| Formula | Symmetry | System | Functional | Remark | Magnetization M [μB/atom] | experiment |
|---|---|---|---|---|---|---|
| Fe₂CuCo₂NiCdGa | Pmm2 | (3+3) SL | GGA-PBEsol | - | 1.02 | - |
| Ti2AgAu | Pmm2 | 3 + 3 superlattice | r2SCAN meta-GGA | - | 0.63 | - |
| MnFeNi₄Si₂ | P4/mmm | - | r2SCAN meta-GGA | - | 1.04 | - |
| CaMnAsH | P4/nmm | - | DFT-LDA | - | 0.40 | - |
| TiCo | Pm3̄m | - | AM05 | - | 0.20 | - |
| MnFePt₂Ni₄ | P4̄m2 | (2+2) SL | GGA-PBEsol | - | 0.99 | - |
| Cs2MoI6 | P-3m1 | - | SCAN | - | 0.22 | - |
| EuLiTeF | P4/nmm | - | mBEEF | - | 1.75 | - |
| MgMnSe₂ | P4/mmm | (1+1) SL | HISS | not the ground state | 1.25 | - |
| UCuSn | P6₃/mmc | - | r2SCAN meta-GGA | - | 1.01 | - |
| CoAgPtNiAl4 | Pmmm | 1 + 1 superlattice | GGA-PBEsol | - | 0.05 | - |
| FeCoZnSi | Pmma | (2+2) SL | r2SCAN meta-GGA | - | 0.58 | - |
| Ni | - | - | GGA-PBEsol | - | 0.65 | saturation moment per atom = 0.606 μB (fcc, 0 K) |
| Fe₃Pd₂Pt₂Ni | P4/nmm | (2+2) SL | rVV10 | - | 1.38 | - |
| La₂Ce₂Au₃Ga | Pmm2 | (1+1) SL | GGA-PBEsol | doubtful | 0.26 | - |
| CoPdNi₂ | R3̄m | - | r2SCAN meta-GGA | - | 0.89 | - |
| rutile VO₂ | - | - | TASK | - | 0.33 | - |
| MoWFe₂Pt₄ | P4/mmm | (1+1) SL | r2SCAN meta-GGA | - | 0.88 | - |
| Ta4Mn3Fe | Pmmm | - | r2SCAN meta-GGA | - | 0.10 | - |
| FeCo₂Si | Fm3̄m | - | HISS | - | 1.50 | saturation moment per atom = 1.49 μB (at 4.2 or 5 K) |
| CoNi₃Se₂S₂ | Cmm2 | (1+1) SL | HSE06 hybrid DFT | doubtful | 0.14 | - |
| MnSeTe | - | sheet, 180°-twisted bilayer, Se-on-Se stacking | HSE06 hybrid DFT | - | 1.01 | - |
| CrSCl | - | sheet, two layers, parallel, Cl over Cl | rVV10 | - | 1.00 | - |
| AmI₃ | P6₃/m | - | r2SCAN meta-GGA | - | 1.50 | - |
| FeCo₄Pt | Amm2 | - | GGA-PBEsol | - | 1.58 | - |
| Co₄NiAg | Amm2 | - | rMS-RPBEl | - | 1.30 | - |
| GdLuO₃ | P3̄m1 | (2+2) SL | r²SCANh | - | 1.40 | - |
| Co2AgAl | P4/mmm | - | DFT-LDA | - | 0.47 | - |
| ErVS₄ | I4₁/amd | - | PBEsol+U | - | 0.50 | - |
| Ir₂Co₃ | I4/mmm | - | GGA-PBEsol | - | 0.67 | - |
| HfVSe₄ | P3̄m1 | - | HSE06+D3(BJ) | - | 0.17 | - |
| Mn₂NiPdAl₄ | Pmmm | (1+1) SL | WC | - | 0.52 | - |